Simulation summary

Formula; Symmetry; Case; Functional; Remark; Result
In-Ga-Zn oxide (amorphous, 1:1:2 metal atomic ratio); -; "O atom (bonded to 2 In and 2 Zn; 3.06 Å from the defect) at interstitial H (charge -1; as H on metal; nearest metals Zn at 1.7 Å, Zn at 1.8 Å, Zn at 2.8 Å, Zn at 3.0 Å and In at 3.0 Å)"; r²SCAN; "not checked against measurements; a learned potential made the glass; usually not the lowest form at this charge; without the cell's charged background, about 0.2 eV higher per unit of positive charge; with the core hole its sign may differ"; "initial-state O 1s binding-energy shift (relative to its element's mean in the defect-free film) -0.20 eV; initial-state O 1s binding-energy shift (relative to the same atom without the defect) -0.02 eV"
reaction Ni(CO)4* → Ni(CO)3* + CO* on Ni-terminated δ-Ni2Si(100) (axes b < a < c) precovered with 2.9 N(CH3)2 per nm²; -; A = 1.05 nm²; r2SCAN+rVV10//rev-vdW-DF2; "the same calculation in rev-vdW-DF2 missed its lab check on clean surfaces' barriers; may include the slab's own magnetism; the layer rearranges into a higher form than its reference, and a lower one may exist; the saddle is mainly another motion than the bond's breaking"; energy of the transition state relative to the gas-phase reactant -2.10 eV
oxygen vacancy (V_O) in amorphous indium gallium magnesium oxide with In:Ga:Mg = 1:1:1; -; averaged over sites, EF = CBM, ½O2 reference; HISS; "a learned potential made the glass; not checked against measurements; at some sites another trap is over 1 eV lower"; formation energy (charge 0) 4.09 eV
breaking of the silicon–silicon bond in SiH3-SiH3 (a molecular model of silicon) by the HF2⁻ ion in water; -; 1 extra explicit H2O, 1 M etchant, associative mechanism; r2SCAN-D4/SMD//B3LYP-D4; "this method missed its lab check; with so few waters the barrier may be far off"; "Gibbs energy barrier at 25 °C (largest rise from the reactants or any minimum reached first) 87.0 kJ/mol; log10 of the Eyring rate per bond in s⁻¹ (25 °C, 1 mol/L of etchant) -2.4"
gas-phase ion-pair formation e⁻ + CuCl(PMe3) → CuCl⁻ + PMe3⁺ + e⁻; -; -; CCSD(T)//ωB97X-D3(BJ); not checked against measurements; thermochemical threshold energy at 0 K 8.98 eV
gallium arsenide; -; Ga_As–N_As complex, charge -1, spin 1/2, about C1 symmetry, nucleus: Ga with 4 Ga at 2.38 to 2.50 Å, part of the defect and with the most spin; r2SCAN on HSE06 geometries; -; net spin on the atom (in its Voronoi cell) 0.228 electrons
S-substitutional Pt in freestanding ML 1T-HfS2; -; -; r2SCAN+rVV10 + SOC; "the same atoms are lower as another defect; an unsure charge correction; such values missed their lab check"; "transition level above valence band (+2/0) -0.32 eV; transition level below conduction band (+2/0) 1.88 eV; transition level relative to the vacuum level (+2/0) -6.96 eV"
transition state of the gas-phase reaction Hf(MeCp)2(CH3)2 + cyclo[OSiH2OSiH2OSiH2] → Hf(OSiH2OSiH2OSiH2(cyclo[C(CH3)CHCHCHCH]))(MeCp)(CH3)2; -; "singlet path; second reactant: a molecular model of a siloxane ring of three Si; surface modeled: silica"; ωB97X-D3(BJ); another of the model's groups binds in the highest saddle, which may lie too low; "magnitude of the imaginary frequency 127 cm-1; Hf-Si distance (additional bond between the two reactants) 2.99 Å; Hf-Si Mayer bond order (additional bond between the two reactants) 0.20; Hf-H distance (additional bond between the two reactants) 2.21 Å; Hf-H Mayer bond order (additional bond between the two reactants) 0.23; total Hirshfeld charge on the first reactant's atoms 0.14 e"
ordered Hf0.5Zr0.5O2; Pc; W_Hf–H_i complex, ferroelectric orthorhombic phase with alternating (001) planes of Hf and Zr, q = 0, S = 1/2, near-C1 symmetry; PBEsol on HSE06 geometries; -; "net spin on all the H atoms -0.01 electrons; net spin on all the Hf atoms 0.02 electrons; net spin on all the O atoms 0.22 electrons; net spin on all the W atoms 0.71 electrons; net spin on all the Zr atoms 0.06 electrons"
Langmuir–Hinshelwood step Zn(C2H5)2* + WCl5* → Zn(C2H5)2Cl* + WCl4* on W(110); -; -; harmonic transition-state theory on rev-vdW-DF2; "this method missed its lab check on barriers; only an estimate, as no saddle converged"; "log10 of the forward rate constant in s⁻¹ (200 °C, per site at unit coverages) 5.1; log10 of the forward rate constant in s⁻¹ (300 °C, per site at unit coverages) 6.7; log10 of the forward rate constant in s⁻¹ (400 °C, per site at unit coverages) 7.9"
free-standing (101) slab of polar orthorhombic (Pca21) ZrO2 with 8 cation layers; -; bulk P ∥ c, 1×2 cell, 3 × [F⁻(ads) on the +P face, substitutional F_O on the −P face] per 74 Å² cell; PBEsol on r2SCAN+rVV10 geometries; not checked against measurements; vacuum level at the polarization's positive face minus that at its negative face 0.12 eV
reactant complex (RC) for the ligand-exchange reaction WO2Cl2 + Al(C2H5)3 → WO2(C2H5)Cl + Al(C2H5)2Cl in the gas phase; -; spin-zero state; ωB97X-D3(BJ); -; "W-Cl distance (bond that the reaction breaks) 2.27 Å; W-Cl Mayer bond order (bond that the reaction breaks) 1.15; Al-C distance (bond that the reaction breaks) 2.09 Å; Al-C Mayer bond order (bond that the reaction breaks) 0.62; W-C distance (bond that the reaction forms) 2.56 Å; W-C Mayer bond order (bond that the reaction forms) 0.40"
an O vacancy near the interface of HfO2/SiO2 on Si(001) (model 2); -; 0.3 Å into the amorphous HfO2 from interface 3, the second interface of SiO2 with HfO2, at a site bonded to 3 Hf, Fermi level at the VBM of Si, against O2 molecules; r²SCAN; "one site in one model; not checked against measurements"; "formation energy (charge +1) 6.45 eV; formation energy (charge 0) 6.92 eV"
amorphous InGaZnO4 surface with an OH density of 6.9 nm⁻²; -; "reaction O-TiCl3* + H2O → O-TiCl2(OH)* + HCl (co-reactant's ligand exchange; following O-H* + TiCl4 → O-TiCl3* + HCl; the grafted Ti is bonded to one O and one OH of the surface), surface supercell of 1.16 nm²"; RPBE//r2SCAN+rVV10; "r2SCAN+rVV10 missed its lab check on barriers; one patch of a glass that a learned potential made"; "activation barrier (largest rise from a minimum to a saddle) 0.54 eV; transition-state energy (relative to the separated reactants) 0.55 eV; reverse barrier (largest rise from a minimum to a saddle) 0.38 eV"
bimolecular gas-phase exchange RhH2F4 + AlH3 → RhH3F3 + AlH2F; -; -; ωB97X-D3(BJ); "a species has a lower, rearranged form; a species is a high-lying quartet, not what would really form"; "reaction entropy at 298 K and 1 bar 19.3 J/(mol K); zero-point contribution to the reaction enthalpy 11.6 kJ/mol"
a-InZnO (In:Zn = 5:1); -; "O atom (bonded to 2 In and 2 Zn; 3.31 Å from the defect) at an O vacancy holding one H (charge -1; as H on metal; the missing O was bonded to 4 In; nearest metals In at 1.9 Å, In at 2.0 Å, In at 2.3 Å, In at 2.9 Å and Zn at 3.7 Å)"; LAK on r2SCAN geometries; "such values missed their lab check; a learned potential made the glass; it may ionize in a larger cell; metals trap two of the electrons, and in HSE06 such forms are almost never as stable as charge +1"; quadrupole coupling C_Q of ¹⁷O -3.04 MHz